Computed values

Calculations on monoclinic Tl3RuBr2F6 [C2/m] with r²SCAN yield a free-carrier plasma frequency of 0.46 eV, an rms band velocity at the Fermi level of 1.10 ×10⁵ m/s, a ρλ of 363 ×10⁻¹⁶ Ω m², a lowest free-carrier plasma energy of 0.27 eV, a plasma frequency along the direction where it is highest of 0.60 eV and a ρλ along the most favorable axis of 281 ×10⁻¹⁶ Ω m².
Calculations on NaInPaBr6 [P-31c] with r2SCAN+rVV10 yield a separation of the two highest valence bands in the VBM spin channel of 0.00 eV and an energy distance to the opposite-spin VBM of 0.87 eV.
With r²SCAN, we obtain for tetragonal Ti4AgIn3 [I4/mmm] (remark: metallic, and in good metals electrons carry most of the heat) a bulk/shear modulus ratio of 1.74, a longitudinal wave velocity of 5.05 km s⁻¹, a shear sound velocity of 2.88 km s⁻¹, an average sound velocity of 3.20 km s⁻¹, a Debye temperature of 358 K and a lower limit of lattice thermal conductivity of 0.85 W m⁻¹ K⁻¹.
With r2SCAN+rVV10, we obtain for monoclinic LiMgBr3 [C2/m] a calculated direct gap Eg^dir of 5.14 eV.
Calculations on Zr3Ga2 [P4/mbm] with r²SCAN yield a CIELAB lightness of 70, a color coordinate a* of 0.00, a b* coordinate in CIELAB colour space of 1 and a chroma (C*ab) of 1.
With r2SCAN+U, we obtain for triclinic NaTiSi2O6 [P-1] an effective mass of electrons of 19.00 m_e.
With r2SCAN+rVV10, we obtain for orthorhombic Rb2Pd3ThS6 [Fmmm] a Th 5f-band center vs. VBM (occupied states) of -1.50 eV, a S 3p orbital occupancy per atom of 4.6 and a S 3p-band center vs. VBM (occupied states) of -2.45 eV.
With r2SCAN+U, we obtain for monoclinic CsNpI4 [C2/c] a Cs 5p orbital occupancy per atom of 6.0, a Cs 5p-band center vs. VBM (occupied states) of -7.90 eV, a Np 6d orbital occupancy per atom of 1.8, a Np 5f orbital occupancy per atom of 4.2, a Np 5f-band center vs. VBM (occupied states) of -0.67 eV and an I 5p orbital occupancy per atom of 5.4.
Calculations on La3Zn2Si2 [C2/m] with r²SCAN yield a bare conduction-electron plasma energy Ep of 3.02 eV, a lowest of the three principal unscreened plasma energies of 2.67 eV, a lowest plasmon excitation energy of 12.86 eV, a solar absorptance at zero transmittance of 47 %, a luminous transmittance T_lum for a 10 nm thin film of 25 % and an energy width ΔE of the hyperbolic window of 0.00 eV.
Calculations on monoclinic HgIn2Te2 [P21/m] with r2SCAN+rVV10 yield an imaginary dielectric function ε2 (interband only) at 0.5 eV of 31, an imaginary dielectric function ε2 (interband only) at 0.75 eV of 23, an imaginary dielectric function ε2 (interband only) at 1 eV of 11, an imaginary dielectric function ε2 (interband only) at 1.25 eV of 10, an imaginary dielectric function ε2 (interband only) at 1.5 eV of 13 and an imaginary dielectric function ε2 (interband only) at 2 eV of 16.
Calculations on monoclinic Sc2Zr3Rh2 [C2/m] with r²SCAN yield a volume per atom of 21.0 Å³/atom.
With r²SCAN, we obtain for Sc6Cu5 [Immm] an imaginary dielectric function ε2 (interband only) at 3 eV of 8.6 and an imaginary dielectric function ε2 (interband only) at 5 eV of 6.4.
With r²SCAN, we obtain for tetragonal TiTa2Ru5B2 [P4/mbm] a shear modulus G of 166 GPa, a Young's modulus E of 419 GPa, a Poisson ratio of 0.26, a volumetric mass density of 12 g/cc, a bulk modulus under hydrostatic loading of 291 GPa and a universal elastic anisotropy (AU) of 0.05.
Calculations on tetragonal Ni4IrPd [P4/mmm] with r²SCAN yield an imaginary dielectric function ε2 (interband only) at 0.5 eV of 125, an imaginary dielectric function ε2 (interband only) at 0.75 eV of 69, an imaginary dielectric function ε2 (interband only) at 1 eV of 52, an imaginary dielectric function ε2 (interband only) at 1.25 eV of 43, an imaginary dielectric function ε2 (interband only) at 1.5 eV of 35 and an imaginary dielectric function ε2 (interband only) at 2 eV of 20.
Calculations on orthorhombic CaFe2Al3 [Cmcm] with r²SCAN yield a free-carrier plasma frequency of 1.66 eV, an rms band velocity at the Fermi level of 2.11 ×10⁵ m/s, a ρλ of 41.0 ×10⁻¹⁶ Ω m², a lowest free-carrier plasma energy of 1.35 eV, a plasma frequency along the direction where it is highest of 2.14 eV and a ρλ along the most favorable axis of 28.4 ×10⁻¹⁶ Ω m².
With r2SCAN shifted to the HSE06 gap, we obtain for cubic Cs2TlYF6 [Fm-3m] a refractive index extrapolated to infinite wavelength of 1.58, a high-frequency dielectric constant of 2.49, an index of refraction n for 589 nm light of 1.59, an Abbe number Vd of 46, a threshold energy for direct absorption of 1 per micrometer of 6.30 eV and a calculated absorption onset energy minus bandgap of 0.30 eV.
Calculations on tetragonal TiNbGe [P4/nmm] with r²SCAN yield an elastic stiffness constant C11 of 218 GPa, an elastic stiffness constant C12 of 151 GPa, an elastic stiffness constant C13 of 99.9 GPa, an elastic stiffness constant C33 of 326 GPa, an elastic stiffness constant C44 of 64.2 GPa and an elastic stiffness constant C66 of 140 GPa.
With r²SCAN, we obtain for monoclinic cobalt diphosphide [P21/c] a pressure derivative of the band gap of 4.0 meV/GPa, a calculated bandgap volume deformation potential αV of -0.70 eV, a calculated direct band gap deformation potential ∂Eg,dir/∂ln V of -0.21 eV and a bulk modulus under hydrostatic loading of 174 GPa.
With r2SCAN shifted to the HSE06 gap, we obtain for triclinic CAS2 [P-1] a refractive index extrapolated to infinite wavelength of 1.56, a high-frequency dielectric constant of 2.43, an index of refraction n for 589 nm light of 1.57, an optical anisotropy Δn in the long-wavelength limit of 0.021, an optical anisotropy Δn (589 nm) of 0.021 and an Abbe number Vd of 74. Experimentally, CaAl2Si2O8 (anorthite, P-1) has a refractive index of 1.585 (at 589 nm, average over directions) and a size of the birefringence of 0.013 (single crystal, at 589 nm).
Calculations on orthorhombic Zr2CoP [Amm2] with r²SCAN yield a worst-axis resistivity scaling figure of merit ρ0 × λ of 32.9 ×10⁻¹⁶ Ω m².
With r²SCAN, we obtain for tetragonal La5Ir2Ag [I4/mcm] a calculated band gap of 0.00 eV.
Calculations on orthorhombic Ba2TlIn [Amm2] with r²SCAN yield a density of states at the Fermi energy including spin-orbit interaction of 0.28 per eV per atom.
With r²SCAN, we obtain for orthorhombic LaY2Mg3Ir2Pt [Amm2] an imaginary dielectric function ε2 (interband only) at 0.5 eV of 65, an imaginary dielectric function ε2 (interband only) at 0.75 eV of 53, an imaginary dielectric function ε2 (interband only) at 1 eV of 42, an imaginary dielectric function ε2 (interband only) at 1.25 eV of 34, an imaginary dielectric function ε2 (interband only) at 1.5 eV of 26 and an imaginary dielectric function ε2 (interband only) at 2 eV of 20.
Calculations on orthorhombic Pd4SnSb [Pnma] with r²SCAN yield a ⟨q_Bader⟩(Pd) of -0.30 e, a ⟨q_Bader⟩(Sn) of 0.67 e and a ⟨q_Bader⟩(Sb) of 0.51 e.